Computed values

With PBEsol, we obtain for fcc Cu Σ3(112)[1-10] symmetrical tilt grain boundary with Ag solute (areal solute density 1/0.63 nm⁻²) (remark: only its sign in r2SCAN was checked against measurements) a Rice-Wang change in the work of separation per solute atom (negative if embrittling) (solute left where the cleavage finds it) of -0.17 eV.
Calculations on B at the Σ11 symmetric tilt grain boundary of bcc Mo with boundary plane (332) and tilt axis [1-10] (areal solute density 1/0.93 nm⁻²) with RPBE (remark: only its sign in r2SCAN was checked against measurements) yield a Rice-Wang change in the work of separation per solute atom (negative if embrittling) (solute at its most stable site on either fracture surface) of 0.31 eV.
With RPBE, we obtain for P at the (10-13)[1-210] symmetric tilt grain boundary of hcp Ru (areal solute density 1/0.67 nm⁻²) (remark: only its sign in r2SCAN was checked against measurements) a Rice-Wang change in the work of separation per solute atom (negative if embrittling) (solute at its most stable site on either fracture surface) of -1.98 eV.
Calculations on Mn at the Σ9 (221)[1-10] symmetric tilt grain boundary in fcc Rh (one solute atom per 0.87 nm²) with r2SCAN (remark: only its sign was checked against measurements; the host has moments that may be an artifact) yield a Rice-Wang change in the work of separation per solute atom (negative if embrittling) (solute at its most stable site on either fracture surface) of -0.32 eV and a change in the work of separation per area (solute at its most stable site on either fracture surface) of -0.06 J/m².